{"formula": "amorphous SiO2 with 4.1 OH per nm²", "case": "reaction [C4H12NSi]* + Ru(PhEt)(Et-chd) → [C4H12NSi]Ru(PhEt)* + Et-chd (Ru(PhEt)(Et-chd) = (1-ethyl-1,4-cyclohexadiene)(ethylbenzene)ruthenium) at a full inhibitor layer of bis(dimethylamino)dimethylsilane (bound by SiMe2(NMe2)2 + H* → SiC4H12N* + C2H7N; 2.1 per nm²), less one molecule per cell,, 1.45 nm² cell", "xc": "r2SCAN+rVV10", "remark": "not checked against measurements; one patch of a glass that a learned potential made; the reference layer relaxed to a lower form; the slab has a lower form", "reaction energy (from the separated reactants to the separated products) [eV]": 1.49}
{"formula": "dissociation of adsorbed N2H4 into 2 adsorbed NH2 on Ru(0001) at an acac precoverage of 2.5 nm⁻²", "case": "1.59 nm² cell, acac: acetylacetonate", "xc": "r2SCAN+rVV10//rev-vdW-DF2", "remark": "the same calculation in rev-vdW-DF2 missed its lab check on clean surfaces' barriers; any barrier to entering the layer is left out", "energy of the transition state relative to the gas-phase reactant [eV]": -1.62}